crystal, system, functional, remark, result
a-InGaZnO4 (cooling rate 270 K/ps), "O atom (neighbours Zn at 2.01 Å (which has 3 O), Ga at 2.02 Å (4 O), Zn at 2.08 Å (4 O), In at 2.19 Å (5 O); 2.51 Å from the defect) at an O vacancy holding one H (charge +1; as H on metal; the missing O was bonded to 1 In, 1 Ga and 1 Zn; nearest metals Ga at 1.8 Å, Zn at 1.9 Å, In at 2.2 Å, Zn at 3.2 Å and Ga at 3.2 Å)", HSE06 on r2SCAN geometries, such values missed their lab check; a learned potential made the glass, ¹⁷O NMR quadrupolar coupling parameter C_Q 6.07 MHz; EFG asymmetry parameter η 0.24
amorphous SiO2 with 4.1 OH/nm², "reaction C2H5O* + H2O → EtOH + OH* at a full inhibitor layer of ethanol (bound by EtOH + OH* → C2H5O* + H2O; 3.4 per nm²), lateral cell area 1.45 nm², under 10 Pa of gas", transition-state theory on HSE06-D3(BJ)//r2SCAN+rVV10, r2SCAN+rVV10 missed its lab check on layers' densities and losses; one patch of a glass that a learned potential made; the slab has a lower form, Arrhenius activation energy for desorption of the gaseous product at 250 °C 0.47 eV; base-10 logarithm of the product desorption rate constant in s⁻¹ at 250 °C 11.7
NH3 adsorbed on Ru(0001) precovered with 1.9 chd per nm², "1.59 nm² cell, chd: 1,3-cyclohexadiene", optB88-vdW//rev-vdW-DF2, the same calculation in rev-vdW-DF2 missed its lab check on clean surfaces, E_ad (negative = bound) -0.93 eV
a-HfO2 with an areal fluorine density of 6.7×10¹⁴ cm⁻², "reaction Hf* + 4 F* + 4 Zn(C2H5)2(g) → Hf vacancy + Hf(C2H5)4(g) + 4 ZnF(C2H5)(g) at a top Hf atom (originally bonded to 5 F and 1 O), surface area of 1.19 nm² per cell", r2SCAN+rVV10, "this method missed its lab check on which materials etch; one patch of a glass that a learned potential made; the surface is metastable, as it has a lower form", net reaction energy per atom removed 9.19 eV